At the r2SCAN level, Hf<sub>2</sub>Ni<sub>9</sub>As in P4/mmm shows a zz component of the Hf electric-field-gradient tensor in its principal axis system of 1.61 ×10²¹ V/m², a quadrupole asymmetry parameter for hafnium of 0.00, a Hf quadrupolar coupling constant C<sub>Q</sub> (absolute value) of 131 MHz, a highest ν<sub>NQR</sub>(Hf) of 28.1 MHz, a zz component of the As electric-field-gradient tensor in its principal axis system of 1.92 ×10²¹ V/m² and a quadrupole asymmetry parameter for arsenic of 0.00. According to r2SCAN, BaMg<sub>2</sub>Zr<sub>2</sub>O<sub>7</sub> in I4/mmm has an E<sub>hull</sub> of 68 meV atom⁻¹, a cohesion energy of 6.42 eV per atom and a mass density of 5.17 g/cm^3. According to r2SCAN, Ca<sub>3</sub>CrN<sub>3</sub> in P6<sub>3</sub>/m has an ε<sub>2</sub> at 0.5 eV excluding the intraband (Drude) term of 13, an ε<sub>2</sub> at 0.75 eV excluding the intraband (Drude) term of 9.5, an ε<sub>2</sub> at 1 eV excluding the intraband (Drude) term of 3.6, an ε<sub>2</sub> at 1.25 eV excluding the intraband (Drude) term of 2.6, an ε<sub>2</sub> at 1.5 eV excluding the intraband (Drude) term of 3.6 and an ε<sub>2</sub> at 2 eV excluding the intraband (Drude) term of 4.6. At the r2SCAN level, MgZn4Ga4 in I4/mmm shows an intraband plasma frequency of 9.53 eV, a r.m.s. Fermi speed of 13.1 ×10⁵ m/s, a ρλ of 7.50 ×10⁻¹⁶ Ω m², an ω<sub>p</sub>,min of 9.51 eV, a ħω_p (max) of 9.55 eV and a best-axis ρλ of 7.29 ×10⁻¹⁶ Ω m². At the r2SCAN level, Pd<sub>5</sub>Ge in C2/m shows a B<sub>0</sub> of 171 GPa. At the r2SCAN+rVV10 level, Ba<sub>6</sub>Ag<sub>2</sub>Zn in Fmmm shows an ε<sub>2</sub> at 0.5 eV excluding the intraband (Drude) term of 19, an ε<sub>2</sub> at 0.75 eV excluding the intraband (Drude) term of 21, an ε<sub>2</sub> at 1 eV excluding the intraband (Drude) term of 27, an ε<sub>2</sub> at 1.25 eV excluding the intraband (Drude) term of 26, an ε<sub>2</sub> at 1.5 eV excluding the intraband (Drude) term of 16 and an ε<sub>2</sub> at 2 eV excluding the intraband (Drude) term of 7.1. According to r2SCAN, Ba<sub>5</sub>Ga<sub>5</sub>Si in P-6m2 has a ΔH<sub>f</sub> of -0.50 eV per atom. According to HSE06, ZnMnScS4 in Imma has a calculated energy gap of 0.00 eV. At the r2SCAN level, CaCuZn3 in Cmcm shows a product of resistivity and electron mean free path along the least favourable axis of 13.0 ×10⁻¹⁶ Ω m². At the r2SCAN level, TlCu<sub>7</sub>S<sub>4</sub> in P4/n shows an effective mass of electrons of 0.38 m0. According to HSE06, Tl<sub>5</sub>Cd<sub>2</sub>Cl<sub>12</sub> in C2/m has a calculated spin-resolved band gap (one channel) of 2.23 eV. According to r2SCAN, In<sub>4</sub>Sn<sub>2</sub>Bi in R-3m has a real part of the dielectric function at 633 nm of -36 and an optical dielectric constant (imaginary part, 633 nm) of 21.